Computed values

PdCuSn(001) slab (I4/mmm), 13.5 Å thick film | optB86b-vdW | work function Φ 4.7 eV
Nb₃Mo₃PbSi (R3) | WC | calculated bandgap energy 0.0 eV
TiMn₂Ga₅(100) slab (I4/mmm), 5.7 Å thick film | vdW-DF-C09 | density of states within about 0.2 eV of the Fermi energy 0.764 states/eV per atom | degree of spin polarisation around E_F -15.30 % | largest single-site spin moment (m_max) 3.110 μ_B
TiMn₄Te₄ (I4/m) | r²SCAN (remark: doubtful: it includes the strain energy of another functional's geometry) | ΔE_f -0.3 eV atom⁻¹
Mg₂Zn₄Se₃Te₃ (Cm), neutral Te_Se defect (site 3 of 3), 36-atom host supercell | DSH | calculated largest spacing between adjacent energy levels near the Fermi level 2.785 eV | calculated HOMO-LUMO gap 2.785 eV
Ti₆Ga₂C(111) slab (Fm3̄m), 9.4 Å thick film | r²SCAN | density of states within about 0.2 eV of the Fermi energy 0.729 states/eV per atom | degree of spin polarisation around E_F -13.61 % | largest single-site spin moment (m_max) 0.867 μ_B
Ni₂Cu₇ (P6̄2m) | optB88-vdW | density of states within about 0.4 eV of the Fermi energy 0.664 states/eV per atom
VMnRuCo (F-43m) | r²SCAN | density of states within about 0.4 eV of the Fermi energy 0.485 states/eV per atom | degree of spin polarisation around E_F 55.66 % | largest single-site spin moment (m_max) 3.594 μ_B
Pd₉GaSn₂ (I4mm), neutral V_Pd defect (site 4 of 6), 24-atom host supercell | N12 | density of states within about 0.4 eV of the Fermi energy 0.396 states/eV per atom
Ag₄Cu (C2/m), neutral V_Ag defect, 30-atom host supercell | LDA | density of states within about 0.4 eV of the Fermi energy 0.276 states/eV per atom
SrZrO3 (C2/c), (001) surface, 11.1 Å film | HSE12 | calculated E_g^dir 5.169 eV
Ga4NP2Sb (P3m1) | r²SCAN | unit-cell edge length a 3.806 Å | lattice parameter c 12.66 Å
RbAu2PSe4 (I222), (010) surface, 16.0 Å film | r²SCAN | CBM depth below vacuum 3.6 eV
WPd₇Pt (Imm2) | r²SCAN | avg. distance from Pd to its 12 NNs 2.770 Å
Sc₆SnSe₅ (C2/m) | r²SCAN | unit-cell edge length a 6.775 Å | lattice parameter b 11.77 Å | lattice parameter c 6.790 Å
MgSc₃Ni₂(110) slab (P4/mmm), 4.4 Å thick film | r²SCAN | surface formation energy 1.2 J m⁻²
TaWIr₃Co₃ (Amm2), Mn_Ir defect (site 1 of 2), substitution level 1/12 | PBEsol | density of states within about 0.4 eV of the Fermi energy 0.783 states/eV per atom
InAu₃Sn(100) slab (Pmmn), 5.5 Å thick film | r²SCAN | work function Φ 4.5 eV
NbWMo₂Si₈ (P4/mmm), neutral V_Si defect (next to 4 Mo, 1 Nb and 5 Si), 48-site supercell, all Δμ = 0 relative to the elemental phases | r²SCAN | formation energy E_f 2.9 eV
AuCu₂Sn₃ (R3̄c), neutral V_Sn defect, 24-site supercell, all Δμ = 0 relative to the elemental phases | PET-MAD-S 1.6 (machine-learned potential) | formation energy E_f 1.4 eV
Ag₂HPS₄ (P1) | HSE12s | calculated bandgap energy 3.1 eV
SrS₂O₆ (R3), 2D sheet, 3-layer-thick film | N12-SX (remark: doubtful: the cells may differ in a second way, such as a distortion that only some of them made, so their differences needn't come from the stated change) | calculated E_g^dir 7.500 eV
Ti5Sn3 (P63/mcm), Si substituting for Ti (8-fold site), 1 in 20 | HSE06 | density of states within about 0.4 eV of the Fermi energy 0.513 states/eV per atom
Ta2W3MoN6 (P3m1), neutral N vacancy (next to 3 Mo and 1 W), 48-atom cell, from the pure elements | r2SCAN+SOC (remark: doubtful: it includes the strain energy of another functional's geometry) | formation energy E_f 1.0 eV
Bi₂Sb₄SeTe₈ (Cm) | HSE06+D3 | unit-cell edge length a 22.22 Å | lattice parameter b 4.271 Å | lattice parameter c 11.41 Å | ρ 6.827 g/cm^3 | mean distance to the closest neighbouring atom 2.973 Å | conventional-cell β 115.8 degrees
BaRuPtO₆(112̄0) slab (P312), 5.3 Å thick film | optB88-vdW | calculated bandgap energy 0.2 eV
Hf₃Ge₃N₈ (C2), Si_Ge defect (site 1 of 2), substitution level 1/6 | DD-RSH-CAM | calculated largest spacing between adjacent energy levels near the Fermi level 3.276 eV | calculated HOMO-LUMO gap 3.276 eV
TlPS₃(110) slab (Immm), 20.5 Å thick film | HISS | CBM depth below vacuum 3.3 eV
Zr₂Ti₃C₅(001) slab (Immm), 7.9 Å thick film | SOGGA | work function Φ 3.3 eV
BaSr₃O₈ (Immm) | PBEsol | ⟨ε_∞⟩ 3.457 | polarization-averaged long-wavelength refractive index 1.859
Zn₂GaPN₄ (Pmn2₁) | MGGAC | orientationally averaged effective hole mass (harmonic average) 1.124 m0
WNi6Ga (P4/mmm) | PBEsol | average volume per atom 11 A^3/atom